| compound | space group | method | result | experiment |
|---|---|---|---|---|
| monoclinic NaMnF4 | C2/m, #12 | r²SCAN+U+rVV10 | density 3.37 g/cc; energy relative to competing phases 19 meV per atom | - |
| cubic W6Ni16Si7 | Fm-3m, #225 | r²SCAN | density 11.09 g/cc; energy relative to competing phases 31 meV per atom; cohesion energy 5.71 eV/atom; electronic density of states at the Fermi level N(E_F) 0.65 per eV per atom | - |
| orthorhombic K3VOS3 | Cmc2_1, #36 | GGA-PBE | density 2.03 g/cc; energy relative to competing phases -15 meV per atom; cohesion energy 4.02 eV/atom | - |
| trigonal Be2BO2N | P3m1, #156 | GGA-PBE | density 3.14 g/cc; energy relative to competing phases 96 meV per atom; cohesion energy 6.35 eV/atom | - |
| tetragonal CuNi3O4 | I4/mmm, #139 | r²SCAN | density 6.93 g/cc; energy relative to competing phases 60 meV per atom; cohesion energy 4.66 eV/atom; electronic density of states at the Fermi level N(E_F) 0.45 per eV per atom | - |
| tetragonal Mn2OsIr3Ga2 | P-4m2, #115 | r²SCAN | density 15.35 g/cc; energy relative to competing phases 36 meV per atom; cohesion energy 5.60 eV/atom; electronic density of states at the Fermi level N(E_F) 0.49 per eV per atom | - |
| monoclinic MnHfTaO6 | Pc, #7 | GGA-PBE | density 7.93 g/cc; cohesion energy 6.80 eV/atom | - |
| cubic NaLi2Si | F-43m, #216 | GGA-PBE | density 1.46 g/cc; energy relative to competing phases 219 meV per atom; cohesion energy 2.19 eV/atom; electronic density of states at the Fermi level N(E_F) 0.47 per eV per atom | - |
| tetragonal Rb2FeCl4 | I4/mmm, #139 | r²SCAN+U | density 3.02 g/cc; energy relative to competing phases -11 meV per atom | - |
| monoclinic La10Ru4I5 | Pm, #6 | r²SCAN+rVV10 | density 6.24 g/cc; cohesion energy 4.87 eV/atom; electronic density of states at the Fermi level N(E_F) 0.552 per eV per atom | - |
| EuCd2P2 | P-3m1 | r²SCAN | density 6.29 g/cc; energy relative to competing phases -82 meV per atom; cohesion energy 2.98 eV/atom; electronic density of states at the Fermi level N(E_F) 0.02 per eV per atom | - |
| SiS2 | I-42d | rev-vdW-DF2 | density 2.53 g/cc; energy relative to competing phases 98 meV per atom | SiS2 (orthorhombic, Ibam): density = 2.02 g/cm³ |